Computed values

Compound & System & Theory & Remark & Relative energy (polar Pca2_1 phase = 0) [meV per formula unit] \\
\hline
P42/nmc-phase ZrO$_2$ with 3.12% Ga and 3.12% Sc cation substitution, compensated by vacancies on 1.56% of the O sites & 0 GPa, Zr$_{30}$GaScO$_{63}$ quasirandom supercell, single configuration & DFT (r2SCAN) & the same calculation in r2SCAN+rVV10 missed its lab check & 7.3 \\
monoclinic (P21/c) Hf0.5Zr0.5O2 with Gd on 12.5% of the cation sites and compensating vacancies on 3.12% of the O sites & stress-free, one quasi-random Hf14Zr14Gd4O62 cell & DFT (PBEsol) & not checked against measurements & -26.4 \\
nonpolar orthorhombic Pbcn HfO$_2$ co-doped with 3.12% Y on the cation sublattice and 1.56% F on the anion sublattice & 0 GPa, Hf$_{31}$YO$_{63}$F quasirandom supercell, single configuration & DFT-LDA & not checked against measurements & 128.2 \\
tetragonal (P42/nmc) HfO2 with Y on 6.25% of the cation sites, Ti on 3.12% of the cation sites and compensating vacancies on 1.56% of the O sites & stress-free, one quasi-random Hf29Y2TiO63 cell & DFT (PBEsol) & the same calculation in r2SCAN+rVV10 missed its lab check & 23.3 \\
antipolar o-Hf$_{0.75}$Zr$_{0.25}$O$_2$ (Pbca) with uncompensated V_O on 1.56% of O sites & 0 GPa, Hf$_{24}$Zr$_8$O$_{63}$ quasirandom supercell, single configuration & r2SCAN+rVV10 & not checked against measurements & -18.4 \\
Sn-doped antipolar orthorhombic Pbca Hf$_{0.5}$Zr$_{0.5}$O$_2$ with 12.5% of the cation sites occupied by Sn & 0 GPa, Hf$_{14}$Zr$_{14}$Sn$_4$O$_{64}$ quasirandom supercell, single configuration & r2SCAN+rVV10 & not checked against measurements & -13.2 \\
HfO$_2$, tetragonal, S.G. P42/nmc, 3.12% of cation sites occupied by Te & 0 GPa, Hf$_{31}$TeO$_{64}$ quasirandom supercell, single configuration & r2SCAN+rVV10 & this method missed its lab check & 87.1 \\
tetragonal (P42/nmc) ZrO2 with Fe on 6.25% of the cation sites and compensating vacancies on 1.56% of the O sites & stress-free, one quasi-random Zr30Fe2O63 cell & HSE06 on r2SCAN+rVV10 geometries & the same calculation in r2SCAN+rVV10 missed its lab check & 11.0 \\
nonpolar orthorhombic Pbcn polymorph of HfO$_2$ in which Al occupies 6.25% and Sc occupies 6.25% of the metal sites while vacancies on 3.12% of the O sites maintain electroneutrality & 0 GPa, Hf$_{28}$Al$_2$Sc$_2$O$_{62}$ quasirandom supercell, single configuration & r2SCAN+rVV10 & not checked against measurements & 48.7 \\
Ba-doped orthorhombic Pbcn HfO$_2$ with 9.38% of cation sites doped and charge-compensating O vacancies on 4.69% of O sites & 0 GPa, Hf$_{29}$Ba$_3$O$_{61}$ quasirandom supercell, single configuration & HSE06 on r2SCAN+rVV10 geometries & not checked against measurements; a more distorted form of the stress-free polar phase is lower & -26.8 \\
Hf$_{0.5}$Zr$_{0.5}$O$_2$ in the orthorhombic Pbcn structure with 12.5% Ti substitution on the cation sublattice & 0 GPa, Hf$_{14}$Zr$_{14}$Ti$_4$O$_{64}$ quasirandom supercell, single configuration & DFT (PBEsol) & not checked against measurements & 44.0 \\
HfO$_2$ in the orthorhombic Pbcn structure with 12.5% Sn substitution on the cation sublattice & 0 GPa, Hf$_{28}$Sn$_4$O$_{64}$ quasirandom supercell, single configuration & DFT (r2SCAN) & not checked against measurements & -22.9 \\
orthorhombic antipolar ZrO$_2$ (space group No. 61, Pbca) containing scandium on 3.12% and tantalum on 3.12% of its cation sites & 0 GPa, Zr$_{30}$ScTaO$_{64}$ quasirandom supercell, single configuration & r2SCAN+rVV10 & not checked against measurements & -14.0 \\
tetragonal (P42/nmc) ZrO2 with Lu on 6.25% of the cation sites and Nb on 6.25% of the cation sites & stress-free, one quasi-random Zr28Lu2Nb2O64 cell & DFT (PBEsol) & the same calculation in r2SCAN+rVV10 missed its lab check & 18.3 \\
Ca-Mo co-doped m-ZrO$_2$ (P21/c), 3.12 cat% Ca and 3.12 cat% Mo & 0 GPa, Zr$_{30}$CaMoO$_{64}$ quasirandom supercell, single configuration & DFT (PBEsol) & not checked against measurements & -46.8 \\
Si-substituted HfO$_2$ (monoclinic, P21/c) with a Si cation fraction of 3.12% & 0 GPa, Hf$_{31}$SiO$_{64}$ quasirandom supercell, single configuration & HSE06 on r2SCAN+rVV10 geometries & not checked against measurements & -68.4 \\